Simulation summary

Q: What does r²SCAN give for YScSi (space group P4/nmm)?
A: The resistivity from phonons at 300 K (in the basal plane) is 73.01 μΩ cm, the resistivity from phonons at 300 K (along c) is 62.85 μΩ cm, the electron-phonon coupling constant λ is 0.301 and the electrons' mean free path at 300 K is 3.887 nm.

Q: What does rev-vdW-DF2 give for TiNiGe (space group Pnma)?
A: The volume is 14 Å³/atom.

Task: estimate the PET-OMat-S (machine-learned potential) result for Nb3VAu4 (space group I4/mmm).
Answer: volume 17 Å³/atom

Task: estimate the r²SCAN result for LaYMo$_{2}$N$_{6}$ (space group Amm2) (remark: without LO-TO splitting).
Answer: highest zone-center phonon frequency 945 cm-1

Task: estimate the HSE06+D3 result for GaBrI$_{2}$ (space group P$\bar{1}$) (at 2 GPa).
Answer: volume 34 Å³/atom

Task: estimate the optB88-vdW result for ZrTiTe$_{4}$ (space group P2/m) (at 1.5 GPa).
Answer: volume 29 Å³/atom

Q: What does GGA-PBEsol give for Mg$_{2}$ZrO$_{4}$ (space group Imma)?
A: The static dielectric constant is 14.

Q: What does r²SCAN give for ScZrCu$_{6}$ (space group P4/mmm)?
A: The formation energy is 0.1 eV/atom.